At the r2SCAN+rVV10 level, one H2 molecule in amorphous SiOₓ with x = 1.75 (modelled as Si40O70) (remark: not checked against measurements; the glass is a bond-switching model) shows a solution energy at the lowest site (from the free gas, negative if bound, median over 5 cells) of -0.13 eV and a solution energy at the lowest site with zero-point energy (from the free gas, negative if bound, median over 5 cells) of -0.08 eV.
According to transition-state theory on ωB97M(2)//PBE0-D3(BJ), the gas-phase reaction TeH(NMe2) → Te + HNMe2 (remark: not checked against measurements; the products need a change of spin) has a log10 of the high-pressure rate constant in s⁻¹ (200 °C) of -2.3, a log10 of the high-pressure rate constant in s⁻¹ (300 °C) of 0.4 and a log10 of the high-pressure rate constant in s⁻¹ (400 °C) of 2.3.
At the rev-vdW-DF2 level, Rh(CH3C(O)CHC(CH2)O)(acac) adsorbed on Rh(111) (acac: acetylacetonate) (remark: this method missed its lab check) shows a formation energy (against Rh(s), CH4(g), H2O(g) and H2(g)) of 8.95 eV.
At the DFT-HSE06 level, ZrAuGa [P-6m2] (r2SCAN structure) shows a ballistic conductance per area (across the (0001) plane) of 0.160 ×10¹⁵ S/m², a ballistic conductance per area (across the (10-10) plane) of 0.157 ×10¹⁵ S/m², a ballistic conductance per area (across the (11-20) plane) of 0.159 ×10¹⁵ S/m² and a ballistic conductance per area (across the (10-11) plane) of 0.165 ×10¹⁵ S/m².
At the r2SCAN+rVV10 level, a freestanding (010)-oriented monoclinic HfO<sub>2</sub> (P21/c) thin film with a thickness of 5 cation layers (bare) (remark: not checked against measurements; it may have no barrier to the lower form; only metastable) shows a surface stress along the cell's 5.09 Å edge (positive if tensile) of 1.34 N/m, a surface stress perpendicular to the cell's 5.09 Å edge (positive if tensile) of 4.62 N/m and a magnitude of the shear surface stress along the cell's 5.09 Å edge of 1.31 N/m.
According to scalar-relativistic Hartree-Fock, a pair of neutral N and Co atoms in vacuum (lowest electronic state found, relative to the separate atoms) (remark: not checked against measurements) has an interaction energy (0.9 Å apart) of 36.03 eV, an interaction energy (1 Å apart) of 22.80 eV, an interaction energy (1.1 Å apart) of 14.87 eV, an interaction energy (1.2 Å apart) of 9.651 eV, an interaction energy (1.3 Å apart) of 6.750 eV and an interaction energy (1.4 Å apart) of 4.723 eV.
At the PBEsol ΔSCF on r2SCAN geometries level, As on N's site next to interstitial H in wurtzite GaN [P63mc] (charge +1, atom: N with 1 H at 1.03 Å and 3 Ga at 1.97 to 1.98 Å, 1.0 Å from the defect) (remark: such values missed their lab check) shows a core-level N 1s binding-energy shift (relative to the perfect crystal) of 0.99 eV.
At the transition-state theory with Eckart tunneling on ωB97M-V//ωB97X-D3(BJ) level, the oxidative addition RhCl(PF3)2(g) + CH4(g) → RhH(CH3)Cl(PF3)2(g) (remark: this method missed its lab check on rates; part of the path wasn't followed, so the barrier may be higher; may be far slower at low pressure) shows a log10 of the reaction probability per collision (100 °C, high-pressure limit) of -11.7, a log10 of the reaction probability per collision (200 °C, high-pressure limit) of -10.0, a log10 of the reaction probability per collision (300 °C, high-pressure limit) of -8.9 and a log10 of the reaction probability per collision (400 °C, high-pressure limit) of -8.1.
At the rev-vdW-DF2 level, the reaction C6H6* → cyclo[CCHCHCHCHCH]* + H* on Si-terminated TiSi(210) (axes b < c < a) shows a C-H distance in the transition state (breaking bond) of 1.72 Å, a magnitude of the transition state's imaginary frequency (rigid slab) of 846 cm-1, a net Bader charge on the adsorbate in the transition state of -0.70 e and a zero-point correction to the forward barrier of -0.20 eV.
At the DFT-r2SCAN level, F_i defect in amorphous In-Ga-Zn oxide, cation ratio In:Ga:Zn = 2:3:1 (charge -1, as a fluoride ion, with F bonded to Ga at 1.98 Å, In at 2.19 Å) (remark: a learned potential made the glass) shows a highest harmonic wavenumber of the defect's atoms, with the host held of 402 cm-1 and a Bader charge of that F of -0.82 e.
According to ωB97M-V//ωB97X-D3(BJ), the gas-phase dissociation Al(NMe2)2⁺ → Al(NMe2) + NMe2⁺ (remark: not checked against measurements; a ground state's spin is unsure; the ion is taken intact, though it has a lower isomer) has a dissociation energy at 0 K of 4.48 eV.
At the transition-state theory on optB88-vdW//r2SCAN+rVV10 level, (cyclopentadienyl)tris(dimethylamido)hafnium adsorbed on a full inhibitor layer of pivalic acid (bound by tBuCOOH + NH2* → C5H9O2* + NH3; 3.4 per nm²), less one molecule per cell, on amorphous Si<sub>3</sub>N<sub>4</sub> surface with 4.3 NH<sub>2</sub> nm⁻² and 4.3 NH nm⁻² (1.16 nm² cell, gas at 10 Pa) (remark: not checked against measurements; one patch of a glass that a learned potential made; the slab has a lower form; with estimated vibrations) shows a log10 of the equilibrium fractional coverage by the intact molecule, ignoring reactions (250 °C) of -5.1.
At the LAK on r2SCAN geometries level, an In atom (bonded to 5 O and 1 H; to 6 O without the defect; 2.35 Å from the defect) at an O vacancy holding two H (charge +2; as one H on metal and a hydroxyl; the missing O was bonded to 2 In and 1 Ga; nearest metals Ga at 1.8 Å, In at 2.4 Å, Zn at 2.9 Å, In at 3.0 Å and In at 3.7 Å) in amorphous phase of InGaZnO<sub>4</sub> (270 K/ps quench) (remark: such values missed their lab check, which had only other elements; a learned potential made the glass) shows a quadrupole coupling C_Q of ¹¹⁵In of -317 MHz.
At the RPBE on r2SCAN geometries level, Sn substituting for Ta in Ta<sub>2</sub>N (tantalum heminitride) [P-31m] (rich limits set by the pure elements or spontaneous vacancies, ignoring other compounds) (remark: not checked against measurements) shows a solution energy (Ta-rich, Sn from bulk Sn) of 3.54 eV and a solution energy (N-rich, Sn from bulk Sn) of 2.36 eV.
At the DFT-r2SCAN level, an O atom (bonded to 2 In and 2 Zn; 3.20 Å from the defect) at an O vacancy (charge 0; the missing O was bonded to 1 In and 3 Zn; nearest metals Zn at 1.7 Å, In at 1.9 Å, Zn at 2.1 Å, Zn at 2.4 Å and Zn at 3.2 Å) in amorphous In-Zn oxide (In:Zn = 1:3) (remark: such values missed their lab check; a learned potential made the glass; it may ionize in a larger cell) shows a quadrupole coupling C_Q of ¹⁷O of 1.48 MHz and a field-gradient asymmetry η of 0.55.
According to r2SCAN-D4//ωB97X-D3(BJ), the gas-phase electron–Hf(GeH<sub>3</sub>)Cl<sub>3</sub> collision process yielding the Hf(GeH<sub>3</sub>)Cl<sub>2</sub>⁺ fragment ion, a neutral Cl atom and 2 free electrons (remark: not checked against measurements) has a thermochemical threshold energy at 0 K of 12.81 eV.